Calculated properties

Crystal & Space group & expt. & Method & Result \\
\hline
BaPd3Au2 & P6/mmm & - & SCAN & DOS within ~0.2 eV of E$_F$ 0.657 states/eV per atom \\
scandium aluminum oxide ScAlO$_3$ & P2$_1$/m, no. 11 & ScAlO3 (orthorhombic perovskite, Pnma): bulk modulus = 218 GPa (298 K) & rigid-ion Morse (force field) & bulk elastic modulus 165 GPa \\